Simulation summary

crystal	space group	case	theory	remark	highest optical phonon frequency at Γ [cm⁻¹]
ordered InP0.5As0.5	No. 115	ε_[001] = +1%, uniaxial	DFT-LDA	without LO-TO splitting	303
InGaS2	P-6m2	on the lattice of InGaSe2	SevenNet-0+D3(BJ) (machine-learned potential)	without LO-TO splitting	294